[r²SCAN] monoclinic PbVP2O8 in C2/c: largest on-site spin moment = 1.010 μ_B
[GGA-PBE] tetragonal Pb3Zr2O7 in I4/mmm: cell volume per atom = 15.5 Å3/atom
[r²SCAN] cubic LaHg in Pm-3m, in the LaZn lattice: D(E) averaged from about 0.2 eV below to about 0.2 eV above E_F = 1.235 states/eV per atom, mean carrier speed at the Fermi energy = 3.923 10⁵ m/s
[HSE] tetragonal RbSrClI2 in P4/mmm, under an applied pressure of 4 GPa: calculated smallest valence-to-conduction band gap at the same k-point = 5.017 eV
[r²SCAN] rhombohedral LaTi2BiO6 in R32, +1.6% biaxial (0001) strain at constant perpendicular cell length: average distance from each atom to its closest neighbor = 2.116 Å, min. La–1NN distance = 2.455 Å, distance from lanthanum to the furthest atom in its first coordination sphere = 2.779 Å
[SevenNet-l3i5 (machine-learned potential)] hexagonal MnMoN2 in P-6m2, ε_biax = -1% in the (11-20) plane: cell volume per atom = 9.4 Å3/atom
[GGA-PBE] trigonal Ge2SbAuTe5 in P3m1, ε_biax = -2% in the (0001) plane: lattice constant a = 4.166 Å, lattice constant c = 16.59 Å, density = 7.339 g cm⁻³, average distance from each atom to its closest neighbor = 2.933 Å, min. Au–1NN distance = 2.800 Å, distance from gold to the furthest atom in its first coordination sphere = 2.958 Å
[revPBE] trigonal BiNb2PS4 in P-3m1: D(E) averaged from about 0.2 eV below to about 0.2 eV above E_F = 0.310 states/eV per atom
[mBJ] hexagonal K2CO3 in P63/mmc (remark: doubtful): m_h* (harmonic average over directions) = 4.870 m_0
[GGA-PBE] NaNdS2 in R-3m, +1% biaxial strain in the (0001) plane: lowest optical-branch frequency at the BZ center (negative for an imaginary mode) = 106.6 1/cm
[GGA-PBEsol] trigonal Ga2AlAs3 in P3m1, [11-20] axis strained uniaxially by +1%: strain averaged over the two transverse directions = -0.249 %
[GGA-PBEsol] YTaO4 in P21, -2% biaxial strain in the (001) plane: lattice constant a = 5.032 Å, lattice parameter b = 5.076 Å, lattice constant c = 5.431 Å, density = 8.046 g cm⁻³, average distance from each atom to its closest neighbor = 2.028 Å, min. Ta–1NN distance = 1.949 Å [experiment: unstrained YTaO4 (phase not stated): density 7.5 g/cm³ (Nb-activated phosphor)]
[GGA-PBE] cubic BaSrDyNbO6 in F-43m: calculated E_g = 0.00 eV
[SevenNet-0 (machine-learned potential)] orthorhombic Ba3HfF10 in Pmmm: cell volume per atom = 16.0 Å3/atom
[GGA-PBE] hexagonal La5Pb3 in P63/mcm, ε_biax = +1.2% in the (0001) plane: D(E) averaged from about 0.4 eV below to about 0.4 eV above E_F = 1.144 states/eV per atom, strain energy per atom = 3.156 meV atom⁻¹, average in-plane stress (tensile positive) = 1.070 GPa
[GGA-PBE] monoclinic TiTaSi4 in P21/m, P21/m-ordered, unlike-pair fraction 67%: D(E) averaged from about 0.4 eV below to about 0.4 eV above E_F = 0.401 states/eV per atom
[PET-OMat-S (machine-learned potential)] β-Ge3N4, ε_biax = -1% in the (0001) plane: strain energy per atom = 3.135 meV atom⁻¹, average in-plane stress (tensile positive) = -4.006 GPa
[r²SCAN] rhombohedral Bi2FeAlO6 in R3 (remark: not the ground state; doubtful: it includes the strain energy of another functional's geometry): E_f = -1.90 eV per atom
[GGA-PBE] tetragonal RbScF4 in P4/mbm (remark: doubtful): CBM effective mass = 2.52 m_0
[GFN1-xTB (tight binding)] monoclinic ordered Ge0.5Si2.5N4 in Pm, [010] axis strained uniaxially by +1.5%: cell volume per atom = 11.7 Å3/atom
[GGA-PBEsol] orthorhombic ordered Sn0.5Si0.5O2 in Cmmm: calculated smallest valence-to-conduction band gap at the same k-point = 2.137 eV
[PBE+D3] BiSbTe3, two-dimensional (2D) nanosheet, in-plane ε_xx = ε_yy = +3%: strain energy per atom = 14.56 meV atom⁻¹, average in-plane stress σ_2D (+ tensile, − compressive) = 2.222 N/m
[PBE+U] orthorhombic TiGeO4 in Cmmm: cell volume per atom = 10.5 Å3/atom
[PET-MAD-S 1.6 (machine-learned potential)] tetragonal AgCuIn2Se2S2 in P-4, ε_biax = +0.8% in the (100) plane: cell volume per atom = 24.6 Å3/atom
[PET-OMat-S (machine-learned potential)] hexagonal MoTiC2 in P-6m2: lowest optical-branch frequency at the BZ center (negative for an imaginary mode) = 260.4 1/cm
[GGA-PBEsol] rhombohedral CrMoN2 in R-3m (remark: not the ground state; doubtful: it includes the strain energy of another functional's geometry): E_f = -0.50 eV per atom
[GGA-PBE] tetragonal GeIn2Te4 in I-4m2, under an applied pressure of 2 GPa: D(E) averaged from about 0.2 eV below to about 0.2 eV above E_F = 0.508 states/eV per atom
[GGA-PBEsol] rhombohedral InSbSe3 in R3m: density = 6.482 g cm⁻³, average distance from each atom to its closest neighbor = 2.772 Å, lattice constant a = 4.035 Å, lattice constant c = 25.81 Å, ⟨d⟩ from the In site to its 3 NNs = 2.727 Å [experiment: InSbSe3 (α, orthorhombic): density 6.07 g/cm³]
[GGA-PBE] cubic YFeNi4Se8 in F-43m, under an applied pressure of 6 GPa: lattice constant a = 10.24 Å, density = 6.246 g cm⁻³, average distance from each atom to its closest neighbor = 2.407 Å, min. Fe–1NN distance = 2.388 Å, distance from iron to the furthest atom in its first coordination sphere = 2.388 Å, (V − V_0)/V_0 = -7.441 %
[rigid-ion Morse (force field)] rhombohedral Co2CrFe3O8 in R-3m: cell volume per atom = 10.4 Å3/atom
[GGA-PBE] 4H-Ge: c44 = 37.11 GPa, VRH Poisson's ratio = 0.209, Vickers hardness predicted by an empirical model = 6.471 GPa, aggregate compressional wave velocity V_P = 4.821 km/s, transverse elastic wave velocity in the polycrystal = 2.924 km/s, Debye temperature from elastic constants = 333.2 K [experiment: Ge (Fd-3m): Poisson's ratio 0.28, Knoop hardness 750 kgf/mm², longitudinal speed of sound 5.18 km/s (293 K), transverse speed of sound 3.1 km/s (293 K), Debye temperature 374 K (pure)]
[r²SCAN+rVV10] trigonal SnSi2CGe2 in P3m1 (remark: doubtful: it includes the strain energy of another functional's geometry): E_f = 0.36 eV per atom